AlN in P63mc, ordered alloy with Ga on 1 of 8 Al sites, wurtzite structure, neutral Al7GaN8 cell of symmetry P3m1, in tension along [0001], other stresses relaxed | DFT-PBEsol | true tensile stress (at 1% tensile strain): 3.25 GPa | true tensile stress (at 2.5% tensile strain): 8.31 GPa | true tensile stress (at 5% tensile strain): 16.8 GPa | true tensile stress (at 7.5% tensile strain): 24.8 GPa | true tensile stress (at 10% tensile strain): 31.8 GPa | true tensile stress (at 12.5% tensile strain): 37.1 GPa